According to revPBE, a thin film exposing the (001) face of Ba2IrO4 (about 13 Å thick (on the ordered crystal's own axes), with Sr for the outermost Ba) has a calculated energy band gap of 0.00 eV.